DFT results

According to GGA-PBEsol, CdZnTe₂ in Pna2₁, no. 33 ([001] axis strained by -3.6%, remaining dimensions unchanged) has a hole mass (harmonic mean over directions) of 0.186 m_e, an energy relative to the unstrained cell of 11.42 meV/atom and a uniaxial stress, positive in tension of -3.258 GPa. At the HISS level, K₂Ge₂Se₅ in P2₁/c, no. 14 (remark: doubtful) shows a hole mass (harmonic mean over directions) of 2.348 m_e. According to HLE17, C₁₂H₃₀I₄N₂ in C2/m, no. 12 (3 GPa) (remark: doubtful) has a hole mass (harmonic mean over directions) of 3.818 m_e. According to rVV10, C₈H₁₂N₄ in P1̄, no. 2 (remark: doubtful) has a hole mass (harmonic mean over directions) of 7.384 m_e. At the r²SCAN level, MgAgGaSe₃ in Cm, no. 8 shows a hole mass (harmonic mean over directions) of 0.862 m_e, a shear modulus (Hill average) of 16.20 GPa, a Young's modulus (Hill average) of 44.17 GPa, a Poisson's ratio (Hill average) of 0.363 and a longitudinal speed of sound in a polycrystal of 3.966 km/s. According to r²SCAN, Li₂MgSiS₄ in I4̄, no. 82 (-2% (001) biaxial strain) (remark: doubtful) has a hole mass (harmonic mean over directions) of 1.910 m_e. At the optB88-vdW level, 2H-LiTaSe₂ shows a hole mass (harmonic mean over directions) of 0.777 m_e, a shear modulus (Hill average) of 50.25 GPa, a Young's modulus (Hill average) of 122.6 GPa, an elastic constant C11 of 159.0 GPa and an elastic constant C12 of 41.50 GPa. According to r²SCAN, SrO2 in Pnma (+1.5% biaxial strain in the (010) plane, other dimensions held) has a hole mass (harmonic mean over directions) of 1.691 m_e, an energy relative to the unstrained cell of 2.880 meV/atom and a mean in-plane stress, positive in tension of 2.043 GPa. According to HLE16, Mg₂Pb₅S₅Se₂ in Cm, no. 8 (-3% strain applied along the [010] axis) has a hole mass (harmonic mean over directions) of 0.380 m_e. According to r²SCAN+D3(BJ), C₃₄H₄₄ in P1̄, no. 2 (1.5 GPa) (remark: doubtful) has a hole mass (harmonic mean over directions) of 5.289 m_e. According to rVV10, C₄H₉N₇ in P2₁/m, no. 11 (2 GPa) (remark: doubtful) has a hole mass (harmonic mean over directions) of 8.050 m_e. At the rev-vdW-DF2 level, Ga₂Se₃S₂ in Cm, no. 8 shows a hole mass (harmonic mean over directions) of 0.340 m_e. According to MS1, SrPbH₂O₂ClBr in P3m1, no. 156 has a hole mass (harmonic mean over directions) of 1.834 m_e. According to r²SCAN, Sr3Sc2O6 in I4/mmm (+4.5% shear strain between [100] and [001]) has a hole mass (harmonic mean over directions) of 1.302 m_e, an energy relative to the unstrained cell of 4.729 meV/atom and a shear stress of 2.232 GPa. At the r²SCAN level, Ca2Ta2O7 in Fd-3m (+1% biaxial strain in the (001) plane) shows a hole mass (harmonic mean over directions) of 1.768 m_e, an energy relative to the unstrained cell of 2.313 meV/atom and a mean in-plane stress, positive in tension of 3.111 GPa. At the DFT-LDA level, KNaTa₂O₆ in Amm2, no. 38 (remark: doubtful) shows a hole mass (harmonic mean over directions) of 1.518 m_e. At the GLLB-SC level, C₆N₆Se₃ in P2₁, no. 4 (2 GPa) shows a hole mass (harmonic mean over directions) of 1.349 m_e. At the DFT-LDA level, InGaMgO₄ in R3m, no. 160 (remark: doubtful) shows a hole mass (harmonic mean over directions) of 2.398 m_e. According to r²SCAN, Li4Ge2S5O in Cm has a hole mass (harmonic mean over directions) of 0.907 m_e. According to GGA-PBEsol, Cd₄STe₃ in R3m, no. 160 (remark: doubtful: the gap is so narrow that the bands may be inverted) has a hole mass (harmonic mean over directions) of 0.104 m_e. At the mBEEF level, Cd4SSe2Te in P-4m2 shows a hole mass (harmonic mean over directions) of 0.294 m_e. According to BEEF-vdW, B-Ta₂O₅ (+1% (100) biaxial strain) (remark: doubtful) has a hole mass (harmonic mean over directions) of 4.372 m_e. According to r²SCAN+rVV10, H4PbNCl3 in R3 has a hole mass (harmonic mean over directions) of 0.435 m_e, a shear modulus (Hill average) of 6.14 GPa, a Young's modulus (Hill average) of 17.21 GPa, an elastic constant C11 of 34.51 GPa and an elastic constant C12 of 26.91 GPa. At the N12 level, tetragonal SrSnO₃ (+3% (001) biaxial strain) (remark: doubtful) shows a hole mass (harmonic mean over directions) of 1.859 m_e.